Simulation summary

| Formula | Symmetry | Method | Result | expt. |
|---|---|---|---|---|
| La2CuMnO6 | C2/m | r2SCAN+U | mean local plus induced spin moment per Cu atom 1 μ_B; mean local plus induced spin moment per Mn atom 3 μ_B | - |
| AcCoH6 (actinium cobalt hydride) | R-3m | r2SCAN shifted to the HSE06 gap | direct absorption onset at α = 1 μm⁻¹ 3.64 eV; calculated energy difference ΔE (absorption onset minus band gap) 0.05 eV; direct absorption onset at α = 10 μm⁻¹ 4.15 eV; direct absorption coefficient at 589 nm 0.00 per μm; ideal solar cell efficiency for a 0.5 μm thick absorber with direct absorption only 0.7 % | - |
| LaYSb (lanthanum yttrium antimonide) | P4/nmm | r2SCAN+rVV10 | N(E_F) with SOC 0.75 per eV per atom | - |
| Y2AuGe2 (yttrium gold germanide) | C2/m | DFT-r2SCAN | mean atomic volume 21 Å^3/atom | - |
| C8H10Li4O13 | C222_1 | r2SCAN+rVV10 | number of electrons in occupied 1s states per H atom 0.5; normalized first moment of the occupied H 1s projected density of states about the VBM -5.98 eV; number of electrons in occupied 2p states per C atom 2.2; normalized first moment of the occupied C 2p projected density of states about the VBM -5.60 eV; number of electrons in occupied 2p states per O atom 4.8; normalized first moment of the occupied O 2p projected density of states about the VBM -3.27 eV | - |
| Ag3Bi3InSe8 | R-3m | r2SCAN+rVV10 | mean Bader atomic volume of silver 18.8 Å^3; mean Bader atomic volume of bismuth 23.4 Å^3; mean Bader atomic volume of indium 16.8 Å^3; mean Bader atomic volume of selenium 28.8 Å^3 | - |
| Tl2HgGeCl6 | P-1 | r2SCAN+rVV10 | distance between the nearest germanium and chlorine atoms 2.60 angstrom; distance between the nearest mercury and chlorine atoms 2.63 angstrom; distance between the nearest thallium and chlorine atoms 3.23 angstrom | - |
| AlF3 | Pm-3m | DFT-HSE06 | calculated energy band gap 10.1 eV | AlF3 (R-3c): band gap 11.0 eV (approximate value) |
| Ca2Co2RhIr2B4 | Fmmm | DFT-r2SCAN | imaginary part of the interband dielectric function at 3 eV 10; imaginary part of the interband dielectric function at 5 eV 8.5 | - |
| Bi2FeGaO6 (bismuth iron gallium oxide) | Cm | DFT-HSE06 | maximum absolute site-projected moment within Fe spheres 3.81 μ_B; maximum absolute site-projected moment within O spheres 0.22 μ_B | - |
| Ca2LaSb2 | P-3m1 | r2SCAN+rVV10 | volume-normalized absorption cross section of a small nanosphere in water (400–700 nm) 9.6 μm²/μm³; volume-normalized absorption cross section of a small nanosphere in water (700–1350 nm) 6.4 μm²/μm³ | - |
| Pd4CuSn intermetallic | C2/m | DFT-r2SCAN | colour parameter L* 81; CIE 1976 a* coordinate 1; b* 5; C* (CIELAB color) 5 | - |